Within DFT-r2SCAN, TaAlC$_2$ [I$\bar{4}$2d] is found to have a ρ$_{calc}$ of 7.29 g/cc, a decomposition energy (negative if stable) of 344 meV atom⁻¹ and a cohesive energy of 6.79 eV per atom.